the (112̄0) rhombohedral AgCo₃Cu₃ surface [R3m] (3.8 Å thin film) was studied in LDA (remark: doubtful: it includes the strain energy of another functional's geometry), where its γ_surf equals 2.5 J m-2.
Within rMS-RPBEl, the (101) tetragonal Al₃Ni₂Ru surface [P4/mmm] (11.2 Å thin film) (remark: doubtful: it includes the strain energy of another functional's geometry) is found to have a γ_surf of 2.6 J m-2.
The (100) surface of Cs2UO4 [I4/mmm] (10.9 Å film) was studied in HSEsol (remark: doubtful: it includes the strain energy of another functional's geometry), where its γ_surf equals 0.5 J m-2.
Within r2SCAN, the (001) surface of PuSb [Fm-3m] (12.3 Å film) (remark: doubtful: the cell isn't fully relaxed) is found to have a γ_surf of 0.5 J m-2.
The (0001) surface of ScPd2In2 [P-3m1] (16.4 Å film) was studied in PET-OMAD-S (machine-learned potential), where its γ_surf equals 1.1 J m-2.
Within r2SCAN, the (100) orthorhombic AlCu₂Se₂Te surface [Cmc2₁] (17.7 Å thin film) is found to have a γ_surf of 0.3 J m-2.
the (110) tetragonal Au₂Nb₃ surface [I4/mmm] (7.2 Å thin film) was studied in HSE06 (remark: doubtful: it includes the strain energy of another functional's geometry), where its γ_surf equals 1.9 J m-2.
The (101) surface of ZrNbN [P4/nmm] (9.1 Å film) was studied in optB86b-vdW (remark: doubtful: it includes the strain energy of another functional's geometry), where its γ_surf equals 2.8 J m-2.
The (001) surface of CsYbI3 [Pnma] (8.3 Å film) was studied in PET-OMat-S+D3(BJ) (machine-learned potential), where its γ_surf equals 0.3 J m-2.
Within r2SCAN, the (112̄0) rhombohedral AcSe₂Tl surface [R3̄m] (6.8 Å thin film) is found to have a γ_surf of 0.7 J m-2.
Within r2SCAN, the (010) orthorhombic CuLa₂Pd surface [Amm2] (3.9 Å thin film) is found to have a γ_surf of 1.0 J m-2.
Within r2SCAN, the (110) surface of Al2PSb [I-42d] (8.2 Å film) is found to have a γ_surf of 0.8 J m-2.